According to hybrid DFT (HSE06), Ta₂VC₃ (P4/nmm) has a lowest ω_opt(Γ) (< 0 if imaginary) of 86.08 cm-1.

According to DFT-PBEsol, Be₃Cd₅S₈ (R3m) has a lowest ω_opt(Γ) (< 0 if imaginary) of 22.96 cm-1, an ε∞ (isotropic average) of 6.043, a mean κ_lat (T = 300 K) of 3.694 W/m·K, an in-plane (⊥ c) lattice thermal conductivity at room temperature of 3.745 W/m·K, an isotropic average of the lattice thermal conductivity tensor at room temperature in the absence of isotopic disorder of 3.765 W/m·K and a directionally averaged long-wavelength refractive index of 2.458.

At the DFT (r2SCAN) level, BaSrCdSb₂ (Cm) shows an enthalpy of formation of -1.1 eV/atom.

At the DFT (r2SCAN) level, IrPt₅ (C2/m) (remark: without LO-TO splitting) shows an ω_max(Γ) of 195 cm-1.